Task: estimate the r2SCAN ΔSCF on r2SCAN+rVV10 geometries result for an O atom (bonded to O and Si of the surface) of reacted atomic O (turned into HO2 (with OH from the slab, on Si)) on hydroxylated α-quartz SiO2(0001) (9.7 geminal OH/nm²) (areal coverage of 0.70 per square nanometer) (remark: not checked against measurements; other products may be lower; less sure, as electrons probably drifted into a level that the hole pulls down).
Answer: EB(O 1s) − EB(O 1s of O bonded to 2 H in gas-phase H2O) -0.72 eV and final-state relaxation contribution to the O 1s chemical shift from oxygen bonded to 2 hydrogen atoms in the free H2O molecule -2.62 eV

Task: estimate the HSE06 ΔSCF result for an O atom (bonded to 2 Si at 1.61 Å with an angle of 145°; 3.5 Å from the defect's centre; 5.0 Å into the amorphous SiO2 from the interface) at an O vacancy (charge 0; 3.4 Å into the amorphous SiO2 from the interface) in a stack of SiO2 film on the Si(110) substrate (remark: atoms' shifts narrowly missed their lab check; one small model of the interface).
Answer: O 1s core-level shift (CLS) referenced to the same atom in the defect-free cell -0.10 eV

Task: estimate the PBEsol ΔSCF on HSE06 geometries result for an O atom (bonded to 2 Ge at 1.76 Å with an angle of 137°; 0.4 Å into the Ge from the interface) in a stack of SiO2 film on the Ge(001) substrate (remark: atoms' shifts narrowly missed their lab check; one small model of the interface; includes this model's interface dipole).
Answer: ΔEB(O 1s) referenced to the average line position inside the a-SiO2 layer -1.96 eV, initial-state O 1s core-level shift with respect to the average line position inside the a-SiO2 0.07 eV and O 1s final-state shift vs. the mean BE inside the a-SiO2 layer -2.03 eV

Task: estimate the LAK ΔSCF on r2SCAN geometries result for an O atom (of a hydroxyl; neighbours In at 2.20 Å (which has 6 O), In at 2.24 Å (6 O); H at 0.970 Å; 0.97 Å from the defect) at interstitial H (charge -1; as a hydroxyl; nearest metals In at 2.6 Å, In at 2.6 Å, In at 3.2 Å, Ga at 3.3 Å and Zn at 3.7 Å) in amorphous InGaZnO_x (In/Ga/Zn molar ratio 3/1/1) (remark: a learned potential made the glass; metals trap two of the electrons, and in HSE06 such forms are almost never as stable as charge +1; without the cell's charged background, about 0.2 eV higher per unit of positive charge).
Answer: XPS chemical shift ΔEb of the O 1s level relative to its mean in the defect-free film 1.63 eV

Task: estimate the r2SCAN ΔSCF result for an O atom (of a hydroxyl; neighbours In at 2.20 Å (which has 4 O), In at 2.38 Å (6 O), In at 2.50 Å (5 O); H at 0.982 Å; 0.98 Å from the defect) at interstitial H (charge -1; as a hydroxyl; nearest metals Ga at 2.4 Å, In at 2.6 Å, In at 2.8 Å, Ga at 2.8 Å and In at 2.8 Å) in amorphous InGaZnO4 of low density (5.53 g/cm³) (remark: a learned potential made the glass; the structure isn't a minimum in HSE06; metals trap two of the electrons, and in HSE06 such forms are almost never as stable as charge +1; includes a lasting rearrangement of the glass; without the cell's charged background, about 0.2 eV higher per unit of positive charge).
Answer: XPS chemical shift ΔEb of the O 1s level relative to its mean in the defect-free film 0.54 eV

Task: estimate the LAK ΔSCF on r2SCAN geometries result for an O atom (of a hydroxyl; neighbours Zn at 2.08 Å (which has 5 O), In at 2.27 Å (6 O), In at 2.32 Å (6 O); H at 0.971 Å; 0.97 Å from the defect) at interstitial H (charge +1; as a hydroxyl; nearest metals Zn at 2.4 Å, In at 2.5 Å, In at 2.8 Å, Ga at 2.9 Å and Zn at 2.9 Å) in amorphous InGaZnO_x (In/Ga/Zn molar ratio 1/3/2) (remark: a learned potential made the glass; without the cell's charged background, about 0.2 eV higher per unit of positive charge).
Answer: XPS chemical shift ΔEb of the O 1s level relative to its mean in the defect-free film 1.76 eV

Q: What does r2SCAN ΔSCF give for an O atom (neighbours Ga at 1.84 Å (which has 4 O), In at 2.09 Å (5 O), In at 2.14 Å (6 O)) in amorphous InGaZnO_x (In/Ga/Zn molar ratio 5/1/3) (defect-free, melt-quenched sample 2) (remark: not checked against measurements; a learned potential made the glass)?
A: The XPS chemical shift ΔEb of the O 1s level relative to its mean in the defect-free film is 0.29 eV.

Q: What does r2SCAN ΔSCF give for a missing zinc atom complexed with a hydrogen interstitial defect in wurtzite zinc oxide (charge -1, atom: O with 1 H at 0.98 Å and 3 Zn at 2.03 to 2.04 Å, 1.0 Å from the defect) (remark: such values missed their lab check)?
A: The ΔEB(O 1s) relative to the perfect crystal is 1.42 eV, the initial-state term of ΔEB(O 1s) (defective minus perfect crystal) is 0.70 eV and the screening contribution to the O 1s binding-energy shift with respect to the pristine crystal is 0.72 eV.

Q: What does HSE06 ΔSCF on r2SCAN geometries give for a substitutional chlorine impurity at the oxygen site in alpha-alumina (charge +1, atom: O with 4 Al at 1.77 to 2.05 Å, 3.9 Å from the defect) (remark: such values missed their lab check)?
A: The ΔEB(O 1s) relative to the perfect crystal is 0.72 eV.

Q: What does r2SCAN ΔSCF on HSE06 geometries give for an O atom (bonded to 1 In at 2.10 Å and 2 Hf at 2.14 to 2.25 Å; 0.4 Å into the amorphous InGaZnO4 from the interface) in a stack of amorphous InGaZnO4 capped with amorphous HfO2 (remark: atoms' shifts narrowly missed their lab check; one small model of the interface)?
A: The ΔEB(O 1s) referenced to the average line position inside the a-InGaZnO4 layer is -1.46 eV.

Task: estimate the HSE06 ΔSCF result for an O atom (bonded to 2 Si at 1.61 to 1.62 Å with an angle of 165°; 2.9 Å from the defect's centre; 2.5 Å into the amorphous SiO2 from the interface at the Si face (0001) of 4H-SiC) at a Si dangling bond (backed by three C) with added F (charge 0; 0.1 Å into the 4H-SiC from the interface at the Si face (0001) of 4H-SiC) in a stack of SiO2/4H-SiC stack with (0001) and (000-1) interfaces (remark: atoms' shifts narrowly missed their lab check; one small model of the interface).
Answer: O 1s core-level shift with respect to the mean binding energy in the interior of a-SiO2 without the defect -0.33 eV

Q: What does r2SCAN ΔSCF on r2SCAN+rVV10 geometries give for an O atom (in C8H8O2Ru; bonded to C, and to Hf of the surface) of the adsorbed product of the step Ru(chd)(CO)3 → Ru(chd)(CO)2* + CO (chd = 1,3-cyclohexadiene) on hydroxylated monoclinic HfO2 (-111) facet with 2.3 terminal OH and 2.3 μ-OH groups per nm² (areal coverage of 0.76 per square nanometer) (remark: not checked against measurements; the product may have lower forms)?
A: The core-level O 1s binding-energy shift (relative to O bonded to C in gaseous Ru(chd)(CO)3) is -1.18 eV, the initial-state part of the O 1s shift (relative to O bonded to C in gaseous Ru(chd)(CO)3) is 0.02 eV and the final-state (screening) part of the O 1s shift (relative to O bonded to C in gaseous Ru(chd)(CO)3) is -1.20 eV.